Computed values

crystal  case  functional  share of the density of states projected onto magnetic ions at the poorer gap edge in dynamical mean-field theory (0 if there is no gap or a wide band sets it) [%]
A15 elemental iron  double counting: fixed, kelvin: 600  r²SCAN+DMFT at 600 K with a fixed double counting  0.00